low-density amorphous InGaZnO$_{4}$ (5.24 g/cm³), Ga atom (bonded to 4 O; 3.73 Å from the defect) at interstitial H (charge +1; as a hydroxyl; nearest metals Zn at 2.5 Å, In at 2.7 Å, Ga at 3.2 Å, Ga at 3.4 Å and Zn at 3.5 Å) by DFT (r2SCAN) (remark: not checked against measurements; a learned potential made the glass; without the cell's charged background, about 0.2 eV higher per unit of positive charge; with the core hole its sign may differ) -> initial-state Ga 1s binding-energy shift (relative to its element's mean in the defect-free film) -0.10 eV, initial-state Ga 1s binding-energy shift (relative to the same atom without the defect) 0.26 eV